DFT results

clean Ru(0001), reaction Ru(tmm)(CO)3 → Ru(tmm)(CO)2* + CO* (Ru(tmm)(CO)3 = tricarbonyl(trimethylenemethane)ruthenium) at a full inhibitor layer of FC6H4NH2 (bound by FC6H4NH2 → C6H5NF* + ½ H2; 2.5 per nm²), slab cell with a surface area of 1.57 nm² | r²SCAN+rVV10 (remark: not checked against measurements; from a constrained structure, not a true saddle; the inhibitors move aside, over an unknown barrier; the top may be a constrained point on the way into the layer) | transition-state energy referenced to the reactants at infinite separation 1.17 eV | inhibitor-induced shift in transition-state energy (inhibited minus uninhibited surface, each at its best site) 5.11 eV
non-crystalline SiO₂ with 4.1 surface OH groups per square nanometer, reaction O-H* + MoCl5 → O-MoCl4* + HCl at a full inhibitor layer of (dimethylamino)dimethyl(octyl)silane (bound by SiMe2(nOct)(NMe2) + H* → SiC10H23* + C2H7N; 2.8 per nm²), less one molecule per cell,, slab cell with a surface area of 1.45 nm² | rev-vdW-DF2//r²SCAN+rVV10 (remark: not checked against measurements; one patch of a glass that a learned potential made; the reference layer relaxed to a lower form; the slab has a lower form) | transition-state energy referenced to the reactants at infinite separation 0.13 eV | E_a from the adsorbed state 0.74 eV | inhibitor-induced shift in transition-state energy (inhibited minus uninhibited surface, each at its best site) 0.44 eV | reaction energy to the adsorbed products, relative to the separated reactants 0.11 eV | overall energy change of reaction from isolated reactants to isolated products 0.02 eV
amorphous HfO2 with 6.7 OH per nm², reaction [C4H9S]* + Y(MeCp)3 → MeCp* + [C4H9S]Y(MeCp)2 (Y(MeCp)3 = tris(methylcyclopentadienyl)yttrium) at a full inhibitor layer of butanethiol (bound by BuSH + OH* → C4H9S* + H2O; 3.3 per nm²), less one molecule per cell,, 1.19 nm² cell, gas at 10 Pa | transition-state theory on optB88-vdW//r²SCAN+rVV10 (remark: not checked against measurements; from a constrained structure, not a true saddle; one patch of a glass that a learned potential made; the constraint may raise the top; the products lie above the transition state; with estimated vibrations) | log10 of the surface reaction rate constant relative to the adsorbed state, k in s⁻¹, T = 250 °C -9.3
Mo(110)-(2×1)-O (0.5 ML, threefold hollow sites), reaction MoO2Cl2 → MoOCl2* + O* at a full inhibitor layer of butanethiol (bound by BuSH → C4H9S* + ½ H2; 5.0 per nm²), less one molecule per cell,, 1.82 nm² surface unit cell, gas-phase pressure of 10 Pa | transition-state theory on r²SCAN+rVV10 (remark: not checked against measurements; from a constrained structure, not a true saddle; the inhibitors move aside, over an unknown barrier; the product can fall back, so it assumes a further step that takes 1 s; the reference layer relaxed to a lower form; the top may be a constrained point on the way into the layer; with estimated vibrations) | log10 of net reaction events per site per second at 250 °C, disregarding competing reactions 0.4 | log10 of net reaction events per site per second at 400 °C, disregarding competing reactions -1.9 | log10 of net reaction events per site per second at 550 °C, disregarding competing reactions -4.0
hydroxylated hexagonal La₂O₃(0001) slab with a surface OH concentration of 10.0 nm⁻², reaction [C6H6N]* + MoCl5 → Cl* + [C6H6N]MoCl4 at a full inhibitor layer of aniline (bound by aniline + OH* → C6H6N* + H2O; 3.3 per nm²), 1.20 nm² surface unit cell, gas-phase pressure of 10 Pa | transition-state theory on optB88-vdW//r²SCAN+rVV10 (remark: not checked against measurements; from a constrained structure, not a true saddle; the constraint may raise the top; the slab has a lower form; the surface has many forms, and lower ones may exist; with estimated vibrations) | log10 of the reaction probability at 400 °C -0.9
bare NiSi(010) surface, indexed in Pnma with b as the shortest axis, reaction HfCp(NMe2)3 → Hf(C5H5)(NMe2)2* + NMe2* (with further changes of bonds; HfCp(NMe2)3 = (cyclopentadienyl)tris(dimethylamido)hafnium), slab cell with a surface area of 1.13 nm² | rev-vdW-DF2//r²SCAN+rVV10 (remark: r2SCAN+rVV10 missed its lab check on barriers; crowded by its periodic images; the slab has a lower form) | E_a from the adsorbed state 0.12 eV | transition-state energy referenced to the reactants at infinite separation -1.71 eV
amorphous Si3N4 with 4.3 NH2 and 4.3 NH per nm², tricarbonyl(trimethylenemethane)ruthenium adsorbed on a full inhibitor layer of octylphosphonic acid (bound by OctPO3H2 + NH2* → PC8H18O3* + NH3; 4.3 per nm²), less one molecule per cell,, 1.16 nm² cell, gas at 10 Pa | transition-state theory on HSE06-D3(BJ)//r²SCAN+rVV10 (remark: not checked against measurements; energies may be too low, as the slab itself rearranged; one patch of a glass that a learned potential made; the reference layer relaxed to a lower form; the slab has a lower form; with estimated vibrations) | log10 of the equilibrium site occupancy (fraction of sites) by the intact molecule at 250 °C, neglecting reactions -8.0
amorphous MoO3 with 4.1 OH per nm² (a model of molybdenum's native oxide), carrying the product of Ru(chd)(CO)3 → Ru(chd)(CO)2* + CO, reaction Ru(chd)(CO)2* + H2 → RuH(chd)(CO)2* + H* (with that H on an atom that held the fragment), slab cell with a surface area of 1.46 nm² | r²SCAN+rVV10 (remark: one patch of a glass that a learned potential made; the precursor's own reaction is doubtful) | d_TS(H–O) of the bond formed in the reaction 1.38 angstrom | d_TS(Ru–H) of the bond formed in the reaction 1.78 angstrom | transition-state distance of the cleaved H-H bond 0.96 angstrom | lower bound on the saddle-point imaginary frequency 1152 cm^-1